DFT results

We ran LDA on orthorhombic MgGeN2 (Pna21) (remark: doubtful: it includes the strain energy of another functional's geometry) and found that its E_f is -0.9 eV atom⁻¹.
When the (11-20) AlTi2C MAX phase surface (P63/mmc) (4.6 Å thick) is calculated with PBE, the DOS within ~0.2 eV of EF is 0.832 states/eV per atom.
When Ga substituting for Cd in spinel CdCr2O4 (Fd-3m) (1 in 4) is calculated with r2SCAN, the a is 8.587 Å, the mean dopant–neighbour distance over the 4 closest atoms is 1.927 Å and the ΔV/V (per-atom volumes) is -1.723 %.
When a neutral Hf vacancy (3-fold site) in η-Hf3N2 (R-3m) (35-atom cell) is calculated with r2SCAN, the DOS within ~0.4 eV of EF is 0.400 states/eV per atom.
When an ultrathin sheet of rhombohedral HgSnSeTe (R3m) (2-layer) is calculated with LDA (remark: doubtful), the work function is 4.6 eV.
When the (11-20) trigonal AlGaPSb surface (P3m1) (8.2 Å thick) is calculated with LAK, the valence band maximum below the vacuum level is 5.2 eV.
We ran HSE06 on the neutral Zn vacancy in rhombohedral Ni3ZnO4 (R-3m) (32-atom simulation cell) and found that its calculated largest energy gap near the Fermi level is 3.316 eV, its calculated HOMO-LUMO energy gap ΔEHL is 0.000 eV, its total magnetization of the cell is 2 μ_B and its largest atomic spin magnetic moment is 1.680 μ_B.
When Te3CrO12 (Pmm2) is calculated with PBE (remark: doubtful), the DOS within ~0.4 eV of EF is 0.235 states/eV per atom.